Simulation summary

a Si dangling bond with three N back-bonds and added NH₂ near the Si₃N₄ interface on the polar faces of GaN (GaN(0001̄)/a-Si₃N₄, N face, interface 2, distance 1.0 Å into a-Si₃N₄) was studied in TASK (remark: one site in one model; one charge is only metastable; the glass itself may hold the carrier; a lower structure may be missing; the carrier is trapped on other atoms nearby; the same calculation in HSE06 missed its lab check), where its thermodynamic charge transition level ε(+1/0) referenced to the GaN valence band maximum equals 0.29 eV.
Within HISS, Al₂O₃/GaN(0001) interface with a nearby oxygen vacancy (GaN(0001)/a-Al₂O₃, Ga face, interface 1, distance 1.1 Å into a-Al₂O₃) (remark: one site in one model; includes a wider rearrangement of the stack; a lower structure may be missing; the same calculation in HSE06 missed its lab check) is found to have a thermodynamic charge transition level ε(+2/0) referenced to the GaN valence band maximum of 3.02 eV.
Within TASK, an H interstitial near the interface of pseudomorphic Al₀.₅Ga₀.₅N with GaN(0001) (5.1 Å from interface 2 toward the GaN bulk, N-polar GaN(0001̄) in contact with Al₀.₅Ga₀.₅N, +1 charge state bonded to 1 N, -1 charge state bonded to 3 Ga) (remark: one site in one model; a metastable level in HSE06; the same calculation in HSE06 missed its lab check) is found to have a thermodynamic charge transition level ε(0/-1) referenced to the GaN valence band maximum of 1.47 eV.
HfO₂/GaN(0001) interface with a nearby nitrogen vacancy (depth 1.5 Å in the GaN, Ga-polar (0001) face against HfO₂, interface 1) was studied in r2SCAN (remark: one site in one model; the defect moves or rebonds away from this site; includes a wider rearrangement of the stack; the same calculation in HSE06 missed its lab check), where its thermodynamic charge transition level ε(+3/+1) referenced to the GaN valence band maximum equals 1.07 eV.